Simulation summary

We ran revPBE+D3 on chromium heminitride (Cr₂N) (P3̄1m) (remark: in its own antiferromagnetic order) and found that its magnetization M is 0.00 μB/atom.
When Heusler Ru₂MnGa is calculated with AM05 (remark: in its own antiferromagnetic order), the magnetization M is 0.00 μB/atom.